calcite-type TiBO3 in R-3c, #167 by r2SCAN => E_form -2.86 eV atom⁻¹